DFT results

hexagonal GaAs (gallium(III) arsenide) [P6$_3$/mmc] | DFT (LDA) | electronic density of states near the Fermi level (within about 0.2 eV) 0.410 states/eV per atom | average Fermi velocity 8.696 10⁵ m/s | polycrystalline shear modulus in the Voigt-Reuss-Hill approximation 21.64 GPa | VRH Young's modulus 59.76 GPa | relative energy vs. the sphalerite-type polymorph 314.8 meV per atom | Poisson's ratio from the Hill-averaged bulk and shear moduli 0.381; vs measured: GaAs (F-43m): shear modulus = 46.6 GPa, Young's modulus = 116 GPa, Poisson's ratio = 0.24
hexagonal TiMoN$_2$ [P-6m2], in the HfMoN$_2$ lattice | DFT-PBEsol | electronic density of states near the Fermi level (within about 0.2 eV) 0.500 states/eV per atom | average Fermi velocity 3.953 10⁵ m/s
cubic CaMoO$_3$ | PW91 | electronic density of states near the Fermi level (within about 0.2 eV) 0.370 states/eV per atom
rock-salt silicon carbide | DFT (r2SCAN) | electronic density of states near the Fermi level (within about 0.2 eV) 0.098 states/eV per atom | relative total energy (P63mc phase taken as zero) 834.2 meV per atom
tetragonal Mn$_2$CoPd [P4/mmm], uniaxial [001] strain of +1% | DFT-PBEsol (remark: doubtful) | electronic density of states near the Fermi level (within about 0.2 eV) 0.568 states/eV per atom
Pb2NbZrO6 [Fm-3m] | r²SCAN+rVV10 | electronic density of states near the Fermi level (within about 0.2 eV) 0.390 states/eV per atom
delta-tungsten mononitride, uniaxial [1-100] strain of +3.6% | DFT-PBEsol | electronic density of states near the Fermi level (within about 0.2 eV) 0.509 states/eV per atom | average Fermi velocity 6.988 10⁵ m/s | stress along the uniaxial loading direction (positive for tension) 18.22 GPa
trigonal Ta$_2$WMo$_2$C$_5$ [P3m1], under biaxial strain of +1% in the (0001) plane | DFT-PBE | electronic density of states near the Fermi level (within about 0.2 eV) 0.410 states/eV per atom